Formula; Case; Functional; Remark; Nuclear stopping cross section (at 249 eV) [eV Å²]; Nuclear stopping cross section (at 747 eV) [eV Å²]; Nuclear stopping cross section (at 2492 eV) [eV Å²]; Nuclear stopping cross section (at 7475 eV) [eV Å²]
an isolated pair of neutral La and Pb atoms; lowest electronic state found, classical scattering by the repulsive part of the potential, Pb striking La at rest, by laboratory energy; scalar-relativistic r²SCAN; not checked against measurements; 773; 1480; 2830; 4750